{"formula": "Rb2SrPuBr8", "sg": "P-1", "xc": "r2SCAN+U", "electric field gradient V_zz at Rb [×10²¹ V/m²]": 1.98, "(V_xx − V_yy)/V_zz at the Rb site": 0.75, "magnitude of C_Q(Rb) [MHz]": 6.38, "max. NQR freq. (Rb) [MHz]": 3.48, "electric field gradient V_zz at Sr [×10²¹ V/m²]": -8.19, "(V_xx − V_yy)/V_zz at the Sr site": 0.76}
{"formula": "C16H32N6NiO14", "sg": "P-1", "xc": "r2SCAN+rVV10", "effective mass of holes at 7° to the ab-plane normal [m0]": 36}
{"formula": "Cu5Sn2S7", "sg": "C2", "xc": "r2SCAN", "mean imaginary part of the interband dielectric function from 800 to 2500 nm": 3.8}
{"formula": "Al7BN8", "sg": "Cm", "xc": "r2SCAN", "pressure derivative of the band gap [meV/GPa]": 17.9, "calculated band gap volume deformation potential [eV]": -3.95, "bulk modulus B [GPa]": 221}
{"formula": "ScV2O6", "sg": "Cm", "xc": "r2SCAN+U", "C46 [GPa]": 4.1}
{"formula": "Li8Rh4O11", "sg": "P1", "xc": "r2SCAN", "density of states at the Fermi energy [per eV per atom]": 0.24}
{"formula": "Na2InSbCl6", "sg": "R3", "xc": "r2SCAN with spin–orbit coupling", "spin splitting of the valence band [meV]": 0.00, "α (VB spin splitting) [eV Å]": 0.07, "CB spin splitting [meV]": 100, "coefficient α of the linear-in-k spin splitting in the conduction band [eV Å]": 0.48}
{"formula": "CaMnNiP2", "sg": "I-4m2", "xc": "r2SCAN", "average Bader charge of Ca [e]": 1.39, "average Bader charge of Mn [e]": 0.70, "average Bader charge of Ni [e]": -0.05, "average Bader charge of P [e]": -1.02}
{"formula": "BaMg8Al4", "sg": "I4/mmm", "xc": "r2SCAN", "CIELAB lightness L*": 91, "a*": -1, "color parameter b*": 0.00, "chroma (C*_ab)": 1}
{"formula": "NaVP2S6", "sg": "Fdd2", "xc": "r2SCAN", "magnitude of C_Q(V) [MHz]": 8.03, "max. NQR freq. (V) [MHz]": 1.68, "electric field gradient V_zz at P [×10²¹ V/m²]": 0.67, "(V_xx − V_yy)/V_zz at the P site": 0.42}
{"formula": "MnNi2AuN", "sg": "P4/mmm", "xc": "r2SCAN", "elastic shear modulus [GPa]": 79.0, "elastic modulus [GPa]": 209, "ν": 0.32, "density [g/cc]": 11, "bulk modulus B [GPa]": 195, "A_U": 0.24}
{"formula": "KTlZnF6", "sg": "P-31c", "xc": "r2SCAN", "first-neighbor distance r(Zn–F) [Å]": 2.04, "first-neighbor distance r(Tl–F) [Å]": 2.18, "first-neighbor distance r(K–F) [Å]": 2.67}